A Pt atom (bonded to 1 O at 2.00 Å and 9 Pt at 2.70 to 2.96 Å; bonded to the added O; in the electrode's outer plane) at interstitial O (1.9 Å into the monoclinic HfO2(010) from the electrode's outer plane) in a stack of monoclinic HfO2(010) between platinum(111) electrodes was studied in PBEsol ΔSCF on r2SCAN geometries (remark: atoms' shifts narrowly missed their lab check; one small model of the interface), where its XPS binding-energy shift of Pt 4f from the same atom's defect-free value equals 0.61 eV, its Pt 4f core-level shift in the initial-state approximation, with respect to the same atom in the absence of the defect equals 0.81 eV and its final-state term of ΔEB(Pt 4f) relative to the same atom in the defect-free model equals -0.20 eV.